DFT results

PBEsol run on Li2TaNbO6 [R3], +2% biaxial strain in the (0001) plane finished: direction-averaged hole mass mh (harmonic mean) = 2.117 m_0, total energy per atom referenced to zero strain = 5.090 meV per atom, average in-plane normal stress (+ tensile, − compressive) = 4.198 GPa
r²SCAN+rVV10 run on VCrS4 [P-6m2] finished: net magnetization = 0.5 μB per atom